Calculations on the reaction Rh(Me-amd)(CO)* → Rh(Me-amd)* + CO* on Si-terminated MnP-type RhSi(011) (axes b < a < c) (Me-amd: N,N'-dimethylacetamidinate) with harmonic transition-state theory on rev-vdW-DF2 (remark: this method missed its lab check on barriers) yield a log10 of the rate constant of the forward reaction in s⁻¹ at 200 °C of -0.3, a log10 of the rate constant of the forward reaction in s⁻¹ at 300 °C of 2.0, a log10 of the rate constant of the forward reaction in s⁻¹ at 400 °C of 3.6 and a log10 of the reverse reaction rate per site in s⁻¹ at unit coverages and 300 °C of 7.3.